Calculated properties

HISS gives interstitial C near the interface of nitrided SiO2 on the polar faces of 4H-SiC (5.6 Å into the amorphous SiO2 from interface 2, the C face, (000-1), of 4H-SiC against nitrided SiO2, bonded to 2 O + 1 Si at charge +2, bonded to 1 O + 2 Si at charge -2) (remark: one site in one model; includes a wider rearrangement of the stack; its rebonding leaves an atom further out short of a bond; involves a charge that breaks a bond of the interface's own; the defect moves or rebonds away from this site; not converged with the cell's size; the same calculation in HSE06 missed its lab check) a Hubbard U of the defect level, U_eff, with q = 0 as the middle charge state of 1.79 eV and a Hubbard U of the defect level, U_eff, with q = -1 as the middle charge state of 0.36 eV.
HSE06 gives interstitial H near the pseudomorphic Al0.25Ga0.75As/GaAs(001) interface (5.6 Å into the Al0.25Ga0.75As from interface 1, bonded to 1 As + 1 Ga at charge +1, bonded to 1 Al at charge -1) (remark: one site in one model; its depth differs with its charge; this method missed its lab check) a Hubbard U of the defect level, U_eff, with q = 0 as the middle charge state of -1.06 eV.
HSE06 predicts that interstitial O atom in the vicinity of the a-Al2O3/a-SiO2 interface (0.1 Å into the amorphous SiO2 from interface 2, bonded to 1 Al + 1 O at charge +1, bonded to 3 Al at charge -2) (remark: one site in one model; this method missed its lab check) has a Hubbard U of the defect level, U_eff, with q = -1 as the middle charge state of -0.70 eV.
HISS predicts that interstitial H near the interface of GeO2 on Ge(111) (1.2 Å into the amorphous GeO2 from interface 1, bonded to 1 O at charge +1, bonded to 1 O at charge -1) (remark: one site in one model; the H stays a proton, with its electrons on the stack's own atoms; the same calculation in HSE06 missed its lab check) has a Hubbard U of the defect level, U_eff, with q = 0 as the middle charge state of -0.09 eV.